DFT results

crystal, space group, case, theory, remark, result, experiment
TiAg₅, "P4/mmm, no. 123", -, SCAN, doubtful: it includes the strain energy of another functional's geometry, heat of formation 0.02 eV atom⁻¹, -
RuZnGa₂, "P4/mmm, no. 123", -, PET-OMAD-S (machine-learned potential), doubtful: it relaxed to a cell whose proportions differ from the given one's by over 8%, C44 78.12 GPa; ν (Hill average) 0.370; longitudinal wave velocity of the polycrystalline aggregate 4.725 km/s; transverse elastic wave velocity in the polycrystal 2.149 km/s; elastic Debye temperature θD 301.2 K, -
Be₄SO₃, "P-43m, no. 215", -, DFT-LDA, -, me* 0.70 m₀, -
KSr₂AsO, "P4/mmm, no. 123", -, DFT-LDA, -, orientationally averaged effective hole mass (harmonic average) 0.260 m₀, -
Pd₂CuAl₃, "P4/mmm, no. 123", -, HSE06 hybrid DFT, -, average volume per atom 13.9 Å3/atom, -
vacancy-ordered double perovskite Rb₂SnBr₆, "Fm-3m, no. 225", "biaxially strained by +2.25% in the (001) plane, cell otherwise fixed", r2SCAN meta-GGA, -, calculated band gap Eg 1.75 eV, -
TaMo₂, "P4/mmm, no. 123", -, HSE06 hybrid DFT, doubtful: it includes the strain energy of another functional's geometry, heat of formation -0.17 eV atom⁻¹, -
delafossite YCuO₂, "R-3m, no. 166", -, HSE06 hybrid DFT, -, highest Gamma-point phonon wavenumber of the calculated cell 673.6 cm-1, -
Al₃PAs₂, "Imm2, no. 44", -, PET-OMat-S (machine-learned potential), -, Hill shear modulus 41.38 GPa; VRH Young's modulus 104.1 GPa; ν (Hill average) 0.258; empirically estimated Vickers hardness 6.248 GPa; longitudinal wave velocity of the polycrystalline aggregate 6.293 km/s; transverse elastic wave velocity in the polycrystal 3.593 km/s, -
Pb₂Sc₂STe₄, "R3m, no. 160", -, rVV10, -, average volume per atom 31.8 Å3/atom, -
VRhSb, F-43m, at 7.5 GPa, HSE06 hybrid DFT, -, calculated band gap Eg 0.00 eV, -
Zr₂AuZn, "P4/mmm, no. 123", -, vdW-DF3-opt2, doubtful: it includes the strain energy of another functional's geometry, heat of formation -0.40 eV atom⁻¹, -
NiAs-type IrSb, -, -, vdW-DF3-opt2, -, N(E) within ~0.2 eV of EF 0.508 states/eV per atom; average band velocity magnitude at EF 7.058 10⁵ m/s, -
B₃AlP₃As, "Amm2, no. 38", -, WC, -, N(E) within ~0.2 eV of EF 0.057 states/eV per atom, -
L12 TiPd3, Pm-3m, -1.5% biaxial strain in the (111) plane, HISS, -, softest optical mode frequency at q = 0 (negative if unstable) 124.1 cm-1, -
CaIr₂SiGe, "I4mm, no. 107", -, DFT-LDA, -, heat of formation -0.85 eV atom⁻¹, -
ScLiO₂, "P6₃/mmc, no. 194", -, r2SCAN meta-GGA, -, "softest optical mode frequency at q = 0 (negative if unstable) -131.5 cm-1; relative permittivity εr (electronic contribution, averaged over directions) 3.454; isotropically averaged refractive index n(λ → ∞) 1.859; ne − no -0.272", -
FeNi₄, "Immm, no. 71", "biaxially strained by +3% in the (100) plane, cell otherwise fixed", r2SCAN meta-GGA, -, magnetization M 1.18 Bohr magnetons per atom, "unstrained Ni0.8Fe0.2 (alloy, Fm-3m): saturation moment per atom 1 μB"
YSc₂InN, "P4/mmm, no. 123", [110] axis strained uniaxially by -0.75%, DFT-LDA, -, softest optical mode frequency at q = 0 (negative if unstable) 113.2 cm-1, -
RbNa2As, R-3m, -, DFT-LDA, -, average volume per atom 27.8 Å3/atom, -
Zr2AgAl, P4/mmm, +1% uniaxial strain along [110], DFT (PBEsol), -, average band velocity magnitude at EF 3.631 10⁵ m/s; energy relative to the unstrained structure 0.516 meV atom⁻¹; σ_uniaxial (tensile > 0) 1.051 GPa, -
NbNi, Pmma, -, r2SCAN meta-GGA, -, ρ_calc 8.953 g/cc; average nearest-neighbor distance 2.619 Å; lattice constant a 4.374 Å; b-axis lattice constant 2.695 Å; c 4.771 Å; average of the 12 shortest interatomic distances from the Ni site 2.697 Å, -
CuInSSe, "I2₁2₁2₁, no. 24", -, SevenNet-0 (machine-learned potential), -, heat of formation -0.47 eV atom⁻¹, -
Cd₃HgSSe₂Te, "Cm, no. 8", -, PET-OMat-S (machine-learned potential), -, heat of formation -0.47 eV atom⁻¹, -